antifluorite Rb₂O / HSE06 hybrid DFT / calculated min. direct gap: 3.35 eV
NaTi₂Ge₂NOF₁₈ in P2₁, #4 / HSE06 hybrid DFT / calculated min. direct gap: 5.65 eV